{"formula": "interstitial H near the interface of SiO2 on the polar faces of 4H-SiC (model 3)", "case": "2.0 Å into the amorphous SiO2 from interface 2, the C face, (000-1), of 4H-SiC against SiO2, bonded to 1 C at charge +1, bonded to 1 C at charge -1", "xc": "HSE06 hybrid DFT", "remark": "one site in one model; shallow levels aren't counted; includes a wider rearrangement of the stack; its depth differs with its charge", "favored charge state with the Fermi energy at the 4H-SiC VBM [e]": 1, "stable charge state for EF at the 4H-SiC conduction band minimum [e]": -1}
{"formula": "*WBr5 + *H → *WBr4 + *HBr on tetragonal WSi2(112), Si-terminated, with 7.2 H/nm² preadsorbed", "case": "surface cell area 1.24 nm²", "xc": "rev-vdW-DF2", "remark": "this method missed its lab check on clean surfaces' barriers; the layer rearranges into a higher form than its reference, and a lower one may exist; the barrier may be too high, as the path starts above the reactants' lowest state", "activation energy Ea (reference: reactants adsorbed separately) [eV]": 2.15}
{"formula": "the reaction MoOBr* → MoBr* + O* on Mo/Si-terminated tetragonal MoSi2(110)", "xc": "rev-vdW-DF2", "remark": "this method puts whole depositions too far uphill", "reaction energy relative to isolated adsorbed species, without coadsorbate interactions [eV]": 0.79}
{"formula": "amorphous In-Ga oxide (In:Ga = 1:5)", "case": "Ga atom (bonded to 4 O; 3.63 Å from the defect) at an O vacancy holding one H (charge +1; as H on metal; the missing O was bonded to 3 Ga; nearest metals Ga at 1.5 Å, Ga at 1.9 Å, Ga at 3.4 Å, Ga at 3.6 Å and Ga at 3.6 Å)", "xc": "HSE06 on r2SCAN geometries", "remark": "such values missed their lab check; a learned potential made the glass; includes a lasting rearrangement of the glass", "⁷¹Ga quadrupolar coupling constant C_Q [MHz]": 31.0}
{"formula": "ordered Mg0.25Zn0.75Se", "sg": "P-43m, No. 215", "case": "P-on-Mg substitution, an ordered alloy", "xc": "G₀W₀@r2SCAN + r2SCAN relaxation energies", "remark": "an unsure finite-size correction; a charge may not be stable; the host's gap may be too narrow; not converged with the cell's size; not checked against measurements", "(+2/+3) thermodynamic transition level above the valence band edge [eV]": 0.73}
{"formula": "transition state for acid hydrolysis of the Ga-N bond of Ga(OH)F(H2O)-NHGa(OH)2(H2O) (a GaN cluster model) by H3O⁺ in water", "case": "3 further explicit waters, etchant at 1 mol/L, hydrolysis; at this point: Ga-N breaks and H transfer", "xc": "ωB97M-V/SMD//B3LYP-D4", "bond order (Wiberg) of the Ga–N linkage to the departing fragment": 0.12, "IAO partial charge of the central Ga [e]": 1.42, "leaving-nitrogen IAO charge [e]": -0.99}
{"formula": "m-zirconia", "case": "pair made of an Al-on-Zr substitution and an O vacancy, charge +2, spin 1/2, on the O site with 3 Zr at a mean 2.09 Å, about C1 symmetry, nucleus: Zr with 7 O at 2.04 to 2.30 Å, 4.35 Å from the atom with the most spin", "xc": "DD-PBE0 on HSE06 geometries", "⁹¹Zr quadrupole coupling constant CQ [MHz]": -25.4, "net spin within the atom's Voronoi cell [electrons]": 0.004}
{"formula": "cleavage of SiF3-SiH2BH3⁻ at its Si-Si bond by OH⁻ in water, as a cluster model for boron-doped silicon", "case": "3 further explicit waters, etchant at 1 mol/L, associative path", "xc": "r2SCAN-D4/SMD//B3LYP-D4", "remark": "this method missed its lab check; no saddle was found, so a constrained structure stands in for it; continuum solvation is poor at so high a charge", "G_rel of the Si–O bond-forming, H-transfer transition state TS1 (25 °C, zero at separated reactants) [kJ/mol]": 36.8}